Calculated properties

RuCp2 adsorbed on Ru/Si-terminated CsCl-type RuSi(110) by rev-vdW-DF2 => ΔE_ZPE upon adsorption 0.01 eV, q_ads (Bader) 0.09 e, work-function difference between the surface with and without the adsorbate, one adsorbate per 1.7 nm² -0.76 eV, ω_max of the adsorbate (harmonic) 3156 cm⁻¹
MoF3 on Mo(321) by rev-vdW-DF2 (remark: some starts fell apart, so it may be short-lived) => ΔE_ZPE upon adsorption 0.02 eV, q_ads (Bader) -1.23 e, work-function difference between the surface with and without the adsorbate, one adsorbate per 1.11 nm² 0.36 eV, ω_max of the adsorbate (harmonic) 471 cm⁻¹
SiCl3CH3 on Ni(111) by rev-vdW-DF2 => ΔE_ZPE upon adsorption 0.01 eV, q_ads (Bader) -0.02 e, work-function difference between the surface with and without the adsorbate, one adsorbate per 0.85 nm² -0.51 eV, ω_max of the adsorbate (harmonic) 3036 cm⁻¹
CH2CH2CH2CHCH ring adsorbed on Ru(0001) by rev-vdW-DF2 => ΔE_ZPE upon adsorption -0.05 eV, q_ads (Bader) -0.30 e, work-function difference between the surface with and without the adsorbate, one adsorbate per 1.02 nm² -0.88 eV, ω_max of the adsorbate (harmonic) 3003 cm⁻¹
AlH(CH3)Br* on Al-terminated Al3Ti(110) by rev-vdW-DF2 => ΔE_ZPE upon adsorption 0.02 eV, q_ads (Bader) -1.00 e, work-function difference between the surface with and without the adsorbate, one adsorbate per 1.4 nm² 0.23 eV, ω_max of the adsorbate (harmonic) 3005 cm⁻¹
CH2CHCCH on Ir(211) by rev-vdW-DF2 => ΔE_ZPE upon adsorption 0.06 eV, q_ads (Bader) -0.42 e, work-function difference between the surface with and without the adsorbate, one adsorbate per 1.09 nm² -0.57 eV, ω_max of the adsorbate (harmonic) 3013 cm⁻¹
AlBrCl2/γ-TiAl(110) (Al-terminated) by rev-vdW-DF2 => ΔE_ZPE upon adsorption 0.01 eV, q_ads (Bader) -1.24 e, work-function difference between the surface with and without the adsorbate, one adsorbate per 1.37 nm² 0.64 eV, ω_max of the adsorbate (harmonic) 354 cm⁻¹
HCN adsorbed on Si-terminated HfSi(210) (axes b < c < a) by rev-vdW-DF2 => ΔE_ZPE upon adsorption 0.05 eV, q_ads (Bader) -2.09 e, work-function difference between the surface with and without the adsorbate, one adsorbate per 1.07 nm² -0.11 eV, ω_max of the adsorbate (harmonic) 2954 cm⁻¹
TaCl5* on the N-terminated ε-TaN(10-11) surface by rev-vdW-DF2 => ΔE_ZPE upon adsorption 0.02 eV, q_ads (Bader) -0.85 e, work-function difference between the surface with and without the adsorbate, one adsorbate per 1.12 nm² 0.40 eV, ω_max of the adsorbate (harmonic) 365 cm⁻¹
Ni(iPr-dad)2 adsorbed on Ni/Si-terminated NiSi(111), iPr-dad: 1,4-diisopropyl-1,4-diazabutadiene by rev-vdW-DF2 => ΔE_ZPE upon adsorption 0.03 eV, q_ads (Bader) -0.85 e, work-function difference between the surface with and without the adsorbate, one adsorbate per 1.54 nm² -1.43 eV, ω_max of the adsorbate (harmonic) 3078 cm⁻¹
SiCl3OH adsorbed on the Si-terminated (10-11) surface of hexagonal MoSi2 by rev-vdW-DF2 => ΔE_ZPE upon adsorption 0.01 eV, q_ads (Bader) -0.08 e, work-function difference between the surface with and without the adsorbate, one adsorbate per 1.07 nm² 0.29 eV, ω_max of the adsorbate (harmonic) 3419 cm⁻¹
Co(CH2CHCH2)(CO)3* on Si-terminated CoSi2(111) by rev-vdW-DF2 (remark: an adsorbed state has a lower form, perhaps behind a barrier) => ΔE_ZPE upon adsorption 0.01 eV, q_ads (Bader) -0.01 e, work-function difference between the surface with and without the adsorbate, one adsorbate per 1.49 nm² -0.16 eV, ω_max of the adsorbate (harmonic) 3125 cm⁻¹
RhF4 adsorbed on Rh(111) by rev-vdW-DF2 => ΔE_ZPE upon adsorption 0 eV, q_ads (Bader) -1.29 e, work-function difference between the surface with and without the adsorbate, one adsorbate per 1.01 nm² 0.46 eV, ω_max of the adsorbate (harmonic) 434 cm⁻¹
TiCpCl3 adsorbed on Si-terminated C49-TiSi2(021) (axes a < c < b) by rev-vdW-DF2 => ΔE_ZPE upon adsorption -0.01 eV, q_ads (Bader) -0.72 e, work-function difference between the surface with and without the adsorbate, one adsorbate per 1.36 nm² -0.82 eV, ω_max of the adsorbate (harmonic) 3156 cm⁻¹
Al(CH3CH(CH2)CH3)2(acac) adsorbed on Al-terminated θ-CuAl2(001), acac: acetylacetonate by rev-vdW-DF2 => ΔE_ZPE upon adsorption -0.02 eV, q_ads (Bader) -1.75 e, work-function difference between the surface with and without the adsorbate, one adsorbate per 1.83 nm² -0.21 eV, ω_max of the adsorbate (harmonic) 3056 cm⁻¹
adsorbed SiH3N(C(CH3)(NCH(CH3)2))(CH(CH3)2) species on NiSi2(111) terminated at its Si layer by rev-vdW-DF2 => ΔE_ZPE upon adsorption 0 eV, q_ads (Bader) -0.05 e, work-function difference between the surface with and without the adsorbate, one adsorbate per 1.54 nm² -0.29 eV, ω_max of the adsorbate (harmonic) 3033 cm⁻¹